the reaction cyclo[CH2CHCHCH2CHCHCHCH]* + O* → cyclo[CH2CHCHCHCHCHCHCH]* + OH* on Rh(100) was studied in optB88-vdW//rev-vdW-DF2 (remark: the same calculation in rev-vdW-DF2 missed its lab check), where its activation barrier with respect to the separately adsorbed reactants equals 1.12 eV. the reaction TiCpCl3* + Si* → TiCpCl2* + SiCl* on Si/Ti-terminated C54-TiSi2(131) (axes a < b < c) was studied in optB88-vdW//rev-vdW-DF2 (remark: the same calculation in rev-vdW-DF2 missed its lab check; the barrier may be too low, as DFT didn't follow the whole path), where its activation barrier with respect to the separately adsorbed reactants equals 0.65 eV. the reaction Sc(MeCp)* + H* → Sc* + MeCpH* on Sc/Si-terminated ScSi(010) (axes c < a < b) (MeCpH: 1-methylcyclopentadiene) was studied in r2SCAN+rVV10//rev-vdW-DF2 (remark: the same calculation in rev-vdW-DF2 missed its lab check; the saddle is only one stage's, and another may be higher; a lower path, on which other bonds change too, may exist; DFT didn't follow the whole path), where its activation barrier with respect to the separately adsorbed reactants equals 2.79 eV. Within RPBE//rev-vdW-DF2, the surface reaction Ti(CH<sub>3</sub>)Cl<sub>3</sub>* + H* ⟶ TiCl<sub>3</sub>* + CH<sub>4</sub>* over Al-terminated Al<sub>3</sub>Ti(110) with 17.1 nm⁻² of preadsorbed H (cell cross-section 1.4 nm^2) (remark: the layer rearranges into a higher form than its reference, and a lower one may exist; the search may have missed a lower arrangement of the layer) is found to have an activation barrier with respect to the separately adsorbed reactants of 1.09 eV. Pt(CH<sub>2</sub>CHCH<sub>2</sub>)* + H* → Pt* + CH<sub>3</sub>CHCH<sub>2</sub>* on Pt(111) was studied in r2SCAN+rVV10//rev-vdW-DF2 (remark: the same calculation in rev-vdW-DF2 missed its lab check; the saddle is only one stage's, and another may be higher; DFT didn't follow the whole path), where its activation barrier with respect to the separately adsorbed reactants equals 1.01 eV. Within r2SCAN+rVV10//rev-vdW-DF2, MoO(OH)Br<sub>2</sub>(a) + H(a) → MoOBr<sub>2</sub>(a) + H<sub>2</sub>O(a) on Mo<sub>5</sub>Si<sub>3</sub>(110) (Si-terminated) (remark: the same calculation in rev-vdW-DF2 missed its lab check; only an estimate, as no saddle converged) is found to have an activation barrier with respect to the separately adsorbed reactants of 1.93 eV. Within rev-vdW-DF2, the reaction Co(tmeda)Cl2* + SiCl3* → Co(tmeda)Cl* + SiCl4* on Co/Si-terminated CoSi2(110) (tmeda: tetramethylethylenediamine) (remark: this method missed its lab check; a lower minimum lies just before the saddle; only an estimate, as no saddle converged; further bonds break past the saddle; the top lies below the separated reactants or products) is found to have an activation barrier with respect to the separately adsorbed reactants of 0.25 eV. Within rev-vdW-DF2, the reaction Ru(CH2CHCH2)2(cod)* + O* → Ru(CH2CHCH2)(CH2CHCH)(cod)* + OH* on Ru(0001) precovered with 7.5 O per nm² (1.59 nm² cell, cod: 1,5-cyclooctadiene) (remark: this method missed its lab check on clean surfaces' barriers) is found to have an activation barrier with respect to the separately adsorbed reactants of 1.39 eV. the reaction Ir(acac)* + O* → Ir* + CH3C(O)2CHC(CH3)O* on Ir(100) (acac: acetylacetonate) was studied in optB88-vdW//rev-vdW-DF2 (remark: the same calculation in rev-vdW-DF2 missed its lab check), where its activation barrier with respect to the separately adsorbed reactants equals 1.52 eV. Within optB88-vdW//rev-vdW-DF2, the elementary step ZrCl4(ads) + AlCl2(ads) → AlCl3(ads) + ZrCl3(ads) on Al-terminated D0_23 ZrAl3(110) (remark: the same calculation in rev-vdW-DF2 missed its lab check; close to its periodic image, so may depend on the cell's size) is found to have an activation barrier with respect to the separately adsorbed reactants of 0.53 eV. Within optB88-vdW//rev-vdW-DF2, Mo(CH<sub>3</sub>)Cl<sub>4</sub>* + H* → MoCl<sub>4</sub>* + CH<sub>4</sub>* on Mo(111) (remark: the same calculation in rev-vdW-DF2 missed its lab check; the path may rise further; a lower minimum lies just before the saddle; only an estimate, as no saddle converged; further bonds break past the saddle; the top lies below the separated reactants or products) is found to have an activation barrier with respect to the separately adsorbed reactants of 0.17 eV. Within RPBE//rev-vdW-DF2, the reaction dmap* + H<sub>2</sub>O<sub>2</sub>* → Hdmap* + OOH* on Cu(111) (Hdmap: 1-dimethylamino-2-propanol, dmap: 1-dimethylamino-2-propoxide) is found to have an activation barrier with respect to the separately adsorbed reactants of 0.22 eV. the reaction Pt(CH2CHCH2)2* + H* → Pt(CH2CHCH2)* + CH3CHCH2* on Si-terminated PtSi(011) (axes b < a < c) precovered with 2.5 H per nm² (cell cross-section 1.58 nm^2) was studied in RPBE//rev-vdW-DF2 (remark: the barrier may be too low, as DFT didn't follow the whole path; DFT didn't follow the whole path), where its activation barrier with respect to the separately adsorbed reactants equals 1.87 eV. Within optB88-vdW//rev-vdW-DF2, the reaction HfCp2NCl* + H* → HfCp2N* + HCl* on Hf/N-terminated HfN(100) (remark: the same calculation in rev-vdW-DF2 missed its lab check; a much lower path may exist; only an estimate, as no saddle converged; a reactant or product has no intact minimum) is found to have an activation barrier with respect to the separately adsorbed reactants of 3.60 eV. the surface step MoO<sub>2</sub>Br<sub>2</sub>* + Si* → MoO<sub>2</sub>Br* + SiBr* on the Si-terminated Mo<sub>3</sub>Si(110) surface carrying 8.9 preadsorbed Si per nm² (cell cross-section 1.35 nm^2) was studied in r2SCAN+rVV10//rev-vdW-DF2 (remark: the same calculation in rev-vdW-DF2 missed its lab check on clean surfaces' barriers; the surface itself rearranges; only an estimate, as no saddle converged), where its activation barrier with respect to the separately adsorbed reactants equals 0.39 eV and its transition-state energy relative to that on the clean surface, both referenced to the gas phase equals 0.23 eV. the reaction Ti(Cp)* + H* → Ti* + CpH* on Si/Ti-terminated Ti5Si3(0001) was studied in rev-vdW-DF2 (remark: this method missed its lab check; the program warned about an electronic state; the path's real top is probably higher; only an estimate, as no saddle converged), where its activation barrier with respect to the separately adsorbed reactants equals 2.99 eV. Within RPBE//rev-vdW-DF2, the elementary step HfF4(ads) + SiI3(ads) → HfF3(ads) + SiFI3(ads) on Si-terminated HfSi(210) (b < c < a axis setting) (remark: an adsorbate has partly split; close to its periodic image, so may depend on the cell's size; a much lower path may exist; only an estimate, as no saddle converged; further bonds break past the saddle) is found to have an activation barrier with respect to the separately adsorbed reactants of 2.40 eV. the reaction HCl* + O* → OH* + Cl* on Al/Cu-terminated θ-CuAl2(101) was studied in rev-vdW-DF2 (remark: this method missed its lab check), where its activation barrier with respect to the separately adsorbed reactants equals 0.05 eV.